Computed values

a free-standing (-111) film of 6 cation layers cut from monoclinic (P21/c) ZrO2, with 2 H2O taken up on each face, doped with 2 N for O and 1 O vacancy per 44 Å² cell, dopants in the middle layers | r²SCAN+rVV10 (remark: not checked against measurements) | solution energy (taking up NH3 and giving off H2O) 3.246 eV per N
isolated slab with 6 metal-atom layers built from bulk P42/nmc Hf$_{0.5}$Zr$_{0.5}$O$_{2}$ in the (101) orientation, indexed on a 3.6 × 3.6 × 5.2 Å cell, Hf and Zr in alternate planes, bare, doped with 1 N for O and 1 F for O per 45 Å² cell, dopants in the outermost cation layer | LDA on r²SCAN+rVV10 geometries (remark: not checked against measurements; the doped film is only metastable) | solution energy (taking up HF and NH3 and giving off H2O) 0.942 eV per N | change on doping in the vacuum-level step (face near the dopants minus far face) -0.20 eV
a free-standing (110) film of 6 cation layers cut from rutile (P42/mnm) TiO2, 2×1 cell, bare, doped with 2 N for O and 1 O vacancy per 38 Å² cell, dopants in the outermost cation layer | r²SCAN+rVV10 (remark: not checked against measurements) | solution energy (taking up NH3 and giving off H2O) 2.501 eV per N | change on doping in the vacuum-level step (face near the dopants minus far face) -0.80 eV
free-standing (-111) slab of monoclinic (P21/c) HfO$_{2}$ with 6 cation layers, bare, doped with 2 N for O and 1 O vacancy per 44 Å² cell, dopants in the second cation layer | PBEsol on r²SCAN+rVV10 geometries (remark: not checked against measurements; includes a move of the O vacancy to the surface) | solution energy (taking up NH3 and giving off H2O) 2.592 eV per N | change on doping in the vacuum-level step (face near the dopants minus far face) -0.50 eV